First-principles data

rupture of the Si-O bond between SiF₃ and OAl(OH)₃ in the monoanionic Al silicate cluster by the HF₂⁻ anion in water, 3 added explicit waters, c(etchant) = 1 mol/L, along the associative path by r2SCAN-D4/SMD//B3LYP-D4 (remark: this method missed its lab check; continuum solvation is poor at so high a charge; includes the metal's uptake of water; the metal may hold too few waters; forms with a further bridge, which can be much lower, were left out) => ΔG(INT3, adduct) vs. separated reactants at 25 °C -3.4 kJ mol⁻¹, Gibbs free energy of the fourth transition state (Si-O bond cleavage) relative to the separated reactants at 25 °C 20.7 kJ mol⁻¹, G_rel of the product complex (25 °C, reference: infinitely separated reactants) -26.2 kJ mol⁻¹